crystal	symmetry	case	functional	remark	axial hyperfine parameter b of ⁹¹Zr (defined by A∥ = a + 2b) [MHz]
monoclinic ZrO2	P21/c	Ru on Zr's site, charge +1, spin 3/2, about C1 symmetry, nucleus: Zr with 7 O at 2.04 to 2.25 Å, 3.2 Å from the atom with the most spin	r²SCAN on HSE06 geometries	hardly checked against measurements for such a metal; the isotropic part lacks core polarization; in a test radical the isotropic part was over 25% off the all-electron value	-0.99
HfZrO₄ (HZO)	Pc	scandium replacing hafnium next to nitrogen replacing oxygen, polar orthorhombic phase, Hf and Zr in alternate (001) planes, charge +3, spin 1/2, on the O site with 2 Hf and 1 Zr at a mean 2.11 Å, about C1 symmetry, nucleus: Zr with 7 O at 2.09 to 2.31 Å, 3.06 Å from the atom with the most spin	DD-PBE0 on HSE06 geometries	the isotropic part lacks core polarization	-3.49